Computed values

| compound | symmetry | method | remark | formation energy referenced to the Pmmm phases of TiHf2NbO8 and TiZr2NbO8 [meV atom⁻¹] |
|---|---|---|---|---|
| TiHfZrNbO8 | Pmmm, #47 | rSCAN | doubtful: it includes the strain energy of another functional's geometry | 1.845 |